Ca/Si co-doped rocksalt GaN with 4.17% Ca and 4.17% Si on the cation sites (unstressed, disorder represented by a single Ga44Ca2Si2N48 quasirandom cell) was studied in r2SCAN+rVV10 (remark: not checked against measurements), where its lattice constant a equals 4.230 Å.
Within r2SCAN+rVV10, wurtzite AlN with Sc on 50% of the cation sites, with the dopants filling whole columns along c (stress-free, Al24Sc24N48 cell) is found to have a lattice constant a of 3.366 Å and a lattice constant c of 4.894 Å.
perovskite SrHfO3 with 1 Sc and 1 Nb both substituting for Hf per 8 formula units (minimum-energy configuration among those sampled, fully optimized, P-1 symmetry, a ≤ b ≤ c in pseudocubic notation) was studied in LDA (remark: not checked against measurements), where its lattice constant a equals 4.018 Å, its lattice constant b equals 4.024 Å, its lattice constant c equals 4.026 Å, its volume per formula unit equals 65.10 Å³, its mean bond angle at the anions that join octahedra equals 156.3 degrees and its largest deviation of a cell angle from 90° equals 0.4 degrees.
SrSnO3 perovskite ((110) epilayer, 0% equibiaxial strain, Pnma, pseudocubic axes chosen so that a ≤ b) was studied in r2SCAN+rVV10 (remark: not checked against measurements; functionals give different space groups), where its lattice constant a equals 4.035 Å, its lattice constant b equals 4.040 Å, its lattice constant c equals 4.037 Å, its volume per formula unit equals 65.81 Å³ and its mean bond angle at the anions that join octahedra equals 158.0 degrees.